DFT results

* SnSi11 (space group P31m), neutral Si vacancy (site 2 of 5), 36-atom cell, Sn-rich: BEEF-vdW (remark: doubtful: it includes the strain energy of another functional's geometry) formation energy 2.7 eV
* HfPd6In (space group P4/mmm, tetragonal), neutral Pd-on-Hf antisite defect, 32-atom cell, from the pure elements: HSE06 (remark: doubtful: it includes the strain energy of another functional's geometry) formation energy 4.6 eV
* Co2Al2Ge (space group P-3m1, trigonal), neutral Ge monovacancy, 30-atom cell, from the pure elements: PET-OMat-S (machine-learned potential) formation energy 3.1 eV
* GaB4P5 (space group Imm2, orthorhombic), neutral F at an interstitial site, 30-atom cell, from the pure elements: r2SCAN formation energy 0.7 eV
* TaMo2 (space group I4/mmm, tetragonal), neutral Ta monovacancy, 27-atom cell, Ta-rich: vdW-DF-cx (remark: doubtful: it includes the strain energy of another functional's geometry) formation energy 5.0 eV
* Ca2NiZn7 (space group P-4m2, tetragonal), neutral Ca monovacancy, 30-atom cell, from the pure elements: HSE06 (remark: doubtful: it includes the strain energy of another functional's geometry) formation energy 2.8 eV
* Sc4TiAs5 (space group I4/m), neutral As vacancy (next to 5 Sc and 1 Ti), 40-atom cell, from the pure elements: PBEsol formation energy 3.1 eV
* InGaSb2 (space group R3m, rhombohedral), neutral Sb-on-Ga antisite defect (site 1 of 2), 32-atom cell, from the pure elements: LDA (remark: doubtful: it includes the strain energy of another functional's geometry) formation energy 1.2 eV